the gas-phase reaction BMe2(hmds) → BMe2 + hmds, hmds: bis(trimethylsilyl)amido
functional: PBE0-D3(BJ)
B-N internuclear distance to the outgoing ligand in the undissociated reactant: 1.433 Å
sum of Wiberg-Mayer bond orders to the leaving ligand: 1.26
relaxed force constant of the dissociating bond: 516 N/m
net charge on the dissociating ligand in the undissociated reactant from Bader analysis: -0.73 e
bond snapping energy (electronic, unrelaxed fragments): 569 kJ/mol

gas-phase reaction BCl3(NH3) → BCl3 + NH3
functional: PBE0-D3(BJ)
B-N internuclear distance to the outgoing ligand in the undissociated reactant: 1.612 Å
sum of Wiberg-Mayer bond orders to the leaving ligand: 0.71
relaxed force constant of the dissociating bond: 218 N/m
net charge on the dissociating ligand in the undissociated reactant from Bader analysis: 0.09 e
bond snapping energy (electronic, unrelaxed fragments): 216 kJ/mol